Computed values

crystal & symmetry & theory & result \\
\hline
ZnPd3Sr4 & Pmm2 & DFT-r2SCAN & bulk modulus 36 GPa \\
zinc metavanadate & Amm2 & r2SCAN shifted to the HSE06 gap & onset of direct absorption at 1 per μm 3.66 eV; theoretical onset above band gap 0.35 eV; onset of direct absorption at 10 per μm 3.94 eV; direct absorption at 589 nm 0.00 per μm; efficiency of an ideal solar cell 0.5 μm thick by direct absorption 0.9 % \\
SnPt8La3 & R3m & DFT-r2SCAN & interband ε2 (0.5 eV) 89; interband ε2 (0.75 eV) 48; interband ε2 (1 eV) 27; interband ε2 (1.25 eV) 22; interband ε2 (1.5 eV) 22; interband ε2 (2 eV) 26 \\
SnRuCoMg & F-43m & DFT-r2SCAN & mean Bader charge (Mg) 1.60 e; mean Bader charge (Co) -0.42 e; mean Bader charge (Ru) -1.31 e; mean Bader charge (Sn) 0.14 e \\